First-principles data

a vacancy of S beside a vacancy of S across the layer in free-standing monolayer 1T-PtS2 / HSE06 / stable charge state at midgap Fermi level 0.00 e / maximum stable defect charge q$_{max}$ 1 e / lower limit of the stable charge-state range -1 e
substitutional V at the W site in freestanding monolayer 2H-WS$_2$ under 2% biaxial tensile strain / dielectric-dependent range-separated hybrid r²SCAN / stable charge state at midgap Fermi level -1 e / maximum stable defect charge q$_{max}$ 0.00 e / lower limit of the stable charge-state range -1 e
P on Sb's site in free-standing monolayer antimonene (buckled honeycomb) / dielectric-dependent range-separated hybrid r²SCAN / stable charge state at midgap Fermi level 0.00 e / only stable charge state q 0.00 e
Sb_ad on free-standing ML 2H-MoS$_2$ / r²SCAN+rVV10 / stable charge state at midgap Fermi level 0.00 e
N on Se's site in free-standing monolayer InSe / r²SCAN+rVV10 / stable charge state at midgap Fermi level 0.00 e
Cl_ad on free-standing ML 2H-MoTe$_2$ / rev-vdW-DF2 / stable charge state at midgap Fermi level -1 e
substitutional H on the Se site in freestanding 1T-ZrSe$_2$ monolayer / r²SCAN+rVV10 / stable charge state at midgap Fermi level 1 e
substitutional O on the Te site in freestanding GaTe monolayer / dielectric-dependent range-separated hybrid r²SCAN / stable charge state at midgap Fermi level 0.00 e / maximum stable defect charge q$_{max}$ 0.00 e / lower limit of the stable charge-state range -1 e
Na on B's site in free-standing monolayer h-BN / dielectric-dependent range-separated hybrid r²SCAN / stable charge state at midgap Fermi level 0.00 e / maximum stable defect charge q$_{max}$ 1 e / lower limit of the stable charge-state range -2 e
I_Se point defect in suspended monolayer 2H-WSe$_2$ / dielectric-dependent range-separated hybrid r²SCAN / stable charge state at midgap Fermi level 1 e / maximum stable defect charge q$_{max}$ 1 e / lower limit of the stable charge-state range -1 e
Ir_Mo point defect in suspended monolayer 2H-MoSe$_2$ / r²SCAN+rVV10 / stable charge state at midgap Fermi level 0.00 e
adatom of Ti on free-standing pentagonal monolayer PdS$_2$ / rev-vdW-DF2 / stable charge state at midgap Fermi level 0.00 e
boron-doped phosphorene, boron on the phosphorus site, free-standing monolayer / rev-vdW-DF2 / stable charge state at midgap Fermi level 0.00 e
titanium adatom on a single layer of SnO in vacuum, with no substrate / r²SCAN+rVV10 (remark: a further charge may be stable) / stable charge state at midgap Fermi level 1 e
an adatom of Cl on free-standing monolayer GaSe / dielectric-dependent range-separated hybrid r²SCAN / stable charge state at midgap Fermi level 0.00 e / maximum stable defect charge q$_{max}$ 1 e / lower limit of the stable charge-state range -1 e
Ge on S's site in free-standing monolayer 1T-HfS2 / HSE06 (remark: a further charge may be stable; a charge is only barely stable) / stable charge state at midgap Fermi level 2 e / maximum stable defect charge q$_{max}$ 2 e / lower limit of the stable charge-state range -1 e
S_W substitutional impurity in unsupported Janus monolayer WSSe with 2H structure / HSE06 / stable charge state at midgap Fermi level 0.00 e / maximum stable defect charge q$_{max}$ 1 e / lower limit of the stable charge-state range -1 e
O on an outer site of N in free-standing monolayer MoSi2N4 / dielectric-dependent range-separated hybrid r²SCAN / stable charge state at midgap Fermi level 1 e / maximum stable defect charge q$_{max}$ 1 e / lower limit of the stable charge-state range 0.00 e
substitutional Ga on the Sn site in freestanding 1T-SnS$_2$ monolayer / rev-vdW-DF2 / stable charge state at midgap Fermi level -1 e
an adatom of Au on free-standing monolayer arsenene (buckled honeycomb) / dielectric-dependent range-separated hybrid r²SCAN / stable charge state at midgap Fermi level 0.00 e / maximum stable defect charge q$_{max}$ 1 e / lower limit of the stable charge-state range -1 e
intralayer interstitial W in free-standing monolayer WTe$_2$ (2H phase) / rev-vdW-DF2 / stable charge state at midgap Fermi level 0.00 e
free-standing puckered SnSe ML with Se at one Sn site / HSE06 / stable charge state at midgap Fermi level -2 e / maximum stable defect charge q$_{max}$ 0.00 e / lower limit of the stable charge-state range -2 e
NH-for-Se substitution in a free-standing octahedral (1T) PtSe$_2$ monolayer / HSE06 / stable charge state at midgap Fermi level 0.00 e / only stable charge state q 0.00 e
single-atom Cl adsorbate on free-standing puckered SnS monolayer / HSE06 / stable charge state at midgap Fermi level -1 e / maximum stable defect charge q$_{max}$ 1 e / lower limit of the stable charge-state range -1 e
free-standing puckered GeS ML with N at one S site / HSE06 / stable charge state at midgap Fermi level -1 e / maximum stable defect charge q$_{max}$ 1 e / lower limit of the stable charge-state range -1 e